GGA-PBEsol gives a neutral O vacancy (site 1 of 6) in MgZn2O3 (P3m1) (36-atom cell, from the pure elements) a formation energy of 5.36 eV. r2SCAN+rVV10 gives a neutral Fe vacancy in Sr2FeH6 (Fm-3m) (36-atom cell, from the pure elements) (remark: doubtful: it includes the strain energy of another functional's geometry) a formation energy of 4.53 eV.